DFT results

Ho<sub>3</sub>ReB<sub>7</sub> [Cmcm]
functional: r²SCAN
unscreened plasma frequency: 1.86 eV
square root of the mean-square Fermi velocity: 2.26 ×10⁵ m/s
ρ·λ: 38.4 ×10⁻¹⁶ Ω m²
lowest Drude plasma frequency: 1.57 eV
largest principal plasma frequency: 2.31 eV
resistivity–mean free path product along the best axis: 26.5 ×10⁻¹⁶ Ω m²

YMg<sub>2</sub>Rh<sub>4</sub>Sn [R-3m]
functional: r²SCAN
mean net atomic charge of Y from Bader analysis: 1.61 e
mean net atomic charge of Mg from Bader analysis: 1.58 e
mean net atomic charge of Rh from Bader analysis: -1.32 e
mean net atomic charge of Sn from Bader analysis: 0.51 e

Sc<sub>8</sub>CN<sub>3</sub>S<sub>4</sub> [R-3m]
functional: r²SCAN
C<sub>11</sub>: 280 GPa
C<sub>12</sub>: 77.1 GPa
C<sub>13</sub>: 77.5 GPa
C<sub>33</sub>: 268 GPa
C<sub>44</sub>: 112 GPa
C<sub>14</sub>: -11.4 GPa

CsCaBr<sub>3</sub> [I4/mcm]
functional: r²SCAN+rVV10
E<sub>f</sub>: -2.26 eV/atom

CaAl12O19 [P63mc]
functional: r²SCAN
G-modulus: 113 GPa
Young's modulus: 286 GPa
Poisson ratio: 0.26
mass density: 3.79 g/cm3
bulk modulus under hydrostatic loading: 195 GPa
universal anisotropy index A^U: 0.16
experiment: CaAl12O19 (hibonite, magnetoplumbite type, P63/mmc): density 3.79 g/cm³ (theoretical density)

Ca<sub>8</sub>Mg<sub>2</sub>Zn [C2/m]
functional: r²SCAN
mean atomic volume: 35.4 Å3/atom

Yb<sub>3</sub>Ge<sub>5</sub> [P-62m]
functional: r²SCAN
Ge 4p orbital occupancy per atom: 2.7
occupied Ge 4p band center relative to the Fermi level: -2.92 eV

Ti6ON5 [C2/m]
functional: r²SCAN
C<sub>46</sub>: 26.4 GPa